MgIrGa (Pnma), (101) surface by learned potential, on a structure that it relaxed and DFT didn't => adsorption energy of C by a learned potential, which relaxed the structure 1.76 eV, adsorption energy of O by a learned potential, which relaxed the structure -0.54 eV, adsorption energy of C less that of O by a learned potential, which relaxed the structure 2.30 eV